Formula & Symmetry & Theory & Result \\
\hline
silver zinc gallium telluride (AgZnGaTe$_{3}$) & Cm & HSE06 & lattice thermal conductivity κ$_{a}$ at room temperature (Boltzmann transport, HSE06 hybrid functional) 3.06 W/m·K; b-axis lattice thermal conductivity at room temperature (HSE06, phonon BTE) 3.69 W/m·K; lattice part of the thermal conductivity parallel to c at room temperature (Boltzmann transport theory, HSE06 hybrid DFT) 2.87 W/m·K; MFP below which phonons contribute 50% of κ$_{lat}$ at room temperature (HSE06, BTE) 114.3 nm; average isotopically pure lattice thermal conductivity at room temperature (BTE, HSE06) 3.28 W/m·K; proportion of heat-carrying phonon scattering due to 4-phonon interactions at room temperature (Peierls-Boltzmann equation, HSE06 hybrid functional) 20.1 % \\
Al4SiO7 & Pmn21 & HSE06 & lattice thermal conductivity κ$_{a}$ at room temperature (Boltzmann transport, HSE06 hybrid functional) 6.36 W/m·K; b-axis lattice thermal conductivity at room temperature (HSE06, phonon BTE) 9.70 W/m·K; lattice part of the thermal conductivity parallel to c at room temperature (Boltzmann transport theory, HSE06 hybrid DFT) 7.35 W/m·K; MFP below which phonons contribute 50% of κ$_{lat}$ at room temperature (HSE06, BTE) 36.3 nm; average isotopically pure lattice thermal conductivity at room temperature (BTE, HSE06) 7.84 W/m·K; proportion of heat-carrying phonon scattering due to 4-phonon interactions at room temperature (Peierls-Boltzmann equation, HSE06 hybrid functional) 12.8 % \\
ZnMgSeS & P3m1 & HSE06 & lattice thermal conductivity κ$_{a}$ at room temperature (Boltzmann transport, HSE06 hybrid functional) 18.30 W/m·K; b-axis lattice thermal conductivity at room temperature (HSE06, phonon BTE) 18.30 W/m·K; lattice part of the thermal conductivity parallel to c at room temperature (Boltzmann transport theory, HSE06 hybrid DFT) 13.20 W/m·K; MFP below which phonons contribute 50% of κ$_{lat}$ at room temperature (HSE06, BTE) 104.2 nm; average isotopically pure lattice thermal conductivity at room temperature (BTE, HSE06) 17.43 W/m·K; proportion of heat-carrying phonon scattering due to 4-phonon interactions at room temperature (Peierls-Boltzmann equation, HSE06 hybrid functional) 13.0 % \\
NdBiO2Cl2 & P4mm & HSE06 & lattice thermal conductivity κ$_{a}$ at room temperature (Boltzmann transport, HSE06 hybrid functional) 3.72 W/m·K; b-axis lattice thermal conductivity at room temperature (HSE06, phonon BTE) 3.72 W/m·K; lattice part of the thermal conductivity parallel to c at room temperature (Boltzmann transport theory, HSE06 hybrid DFT) 1.02 W/m·K; MFP below which phonons contribute 50% of κ$_{lat}$ at room temperature (HSE06, BTE) 7.4 nm; average isotopically pure lattice thermal conductivity at room temperature (BTE, HSE06) 2.84 W/m·K; proportion of heat-carrying phonon scattering due to 4-phonon interactions at room temperature (Peierls-Boltzmann equation, HSE06 hybrid functional) 9.7 % \\
hexagonal Li$_{2}$O$_{2}$ & P6$_{3}$/mmc & HSE06 & lattice thermal conductivity κ$_{a}$ at room temperature (Boltzmann transport, HSE06 hybrid functional) 5.21 W/m·K; b-axis lattice thermal conductivity at room temperature (HSE06, phonon BTE) 5.21 W/m·K; lattice part of the thermal conductivity parallel to c at room temperature (Boltzmann transport theory, HSE06 hybrid DFT) 4.39 W/m·K; MFP below which phonons contribute 50% of κ$_{lat}$ at room temperature (HSE06, BTE) 4.1 nm; average isotopically pure lattice thermal conductivity at room temperature (BTE, HSE06) 4.98 W/m·K; proportion of heat-carrying phonon scattering due to 4-phonon interactions at room temperature (Peierls-Boltzmann equation, HSE06 hybrid functional) 23.0 % \\
strontium lutetium protactinium oxide (Sr$_{2}$LuPaO$_{6}$) & P2$_{1}$/c & HSE06 & lattice thermal conductivity κ$_{a}$ at room temperature (Boltzmann transport, HSE06 hybrid functional) 3.63 W/m·K; b-axis lattice thermal conductivity at room temperature (HSE06, phonon BTE) 3.32 W/m·K; lattice part of the thermal conductivity parallel to c at room temperature (Boltzmann transport theory, HSE06 hybrid DFT) 3.51 W/m·K; MFP below which phonons contribute 50% of κ$_{lat}$ at room temperature (HSE06, BTE) 40.7 nm; average isotopically pure lattice thermal conductivity at room temperature (BTE, HSE06) 3.49 W/m·K; proportion of heat-carrying phonon scattering due to 4-phonon interactions at room temperature (Peierls-Boltzmann equation, HSE06 hybrid functional) 10.8 % \\
Mg2In2S5 & P-3m1 & HSE06+D3 & lattice thermal conductivity κ$_{a}$ at room temperature (Boltzmann transport, HSE06 hybrid functional) 9.26 W/m·K; b-axis lattice thermal conductivity at room temperature (HSE06, phonon BTE) 9.26 W/m·K; lattice part of the thermal conductivity parallel to c at room temperature (Boltzmann transport theory, HSE06 hybrid DFT) 1.85 W/m·K; proportion of heat-carrying phonon scattering due to 4-phonon interactions at room temperature (Peierls-Boltzmann equation, HSE06 hybrid functional) 13.0 %; BTE-calculated κ$_{latt}$ in the direction of easiest heat flow at room temperature (DFT-HSE06) 9.26 W/m·K; MFP below which phonons contribute 50% of κ$_{lat}$ at room temperature (HSE06, BTE) 37.9 nm \\
strontium rhodium oxide (SrRh$_{2}$O$_{4}$) & Pnma & HSE06 & lattice thermal conductivity κ$_{a}$ at room temperature (Boltzmann transport, HSE06 hybrid functional) 14.84 W/m·K; b-axis lattice thermal conductivity at room temperature (HSE06, phonon BTE) 50.18 W/m·K; lattice part of the thermal conductivity parallel to c at room temperature (Boltzmann transport theory, HSE06 hybrid DFT) 14.10 W/m·K; MFP below which phonons contribute 50% of κ$_{lat}$ at room temperature (HSE06, BTE) 58.4 nm; average isotopically pure lattice thermal conductivity at room temperature (BTE, HSE06) 26.63 W/m·K; proportion of heat-carrying phonon scattering due to 4-phonon interactions at room temperature (Peierls-Boltzmann equation, HSE06 hybrid functional) 3.7 % \\